Simulation summary

We ran ωB97M-V/SMD//B3LYP-D4 on the second intermediate in the aqueous cleavage of the Ta-O bond of TaO(OH)2-OTaO(OH)2 (a cluster model of Ta2O5) by H3PO4 (no further explicit waters, etchant at 1 mol/L, a path on which the metal first binds the new group; at this point: with the bond whole and a new group other than water on the metal) and found that its Ta-O WBO (bond to leaving group) is 0.95, its IAO-derived charge of the tantalum center is 2.00 e and its leaving-oxygen IAO charge is -0.76 e.
When the intermediate formed during F⁻-induced Ta–O scission of the Ta2O5 model cluster TaO(OH)2-OTaO(OH)2 in water (no further explicit waters, etchant at 1 mol/L, a path on which the metal first binds the new group; at this point: with the bond whole and a new group other than water on the metal) is calculated with ωB97M-V/SMD//B3LYP-D4, the Ta-O WBO (bond to leaving group) is 0.64, the IAO-derived charge of the tantalum center is 1.97 e, the leaving-oxygen IAO charge is -0.85 e and the Wiberg bond order of the new Ta–F bond is 0.59.
We ran ωB97M-V/SMD//B3LYP-D4 on the third intermediate in the aqueous cleavage of the Ta-O bond of TaO(OH)2-OTaO(OH)2 (a cluster model of Ta2O5) by two HF (3 further explicit waters, etchant at 1 mol/L, its parts already together, a path on which the metal first binds the new group; at this point: with the bond whole and a new group other than water on the metal) and found that its Ta-O WBO (bond to leaving group) is 0.46.